{"compound": "Ge on Zn's site near the interface of amorphous HfO2 on amorphous InGaZn4O7", "system": "1.7 Å into the amorphous InGaZn4O7 from interface 1", "method": "hybrid DFT (HSE06)", "remark": "one site in one model; shallow levels aren't counted", "most stable charge state over the full E_F range of the a-InGaZn₄O₇ bandgap [e]": 2}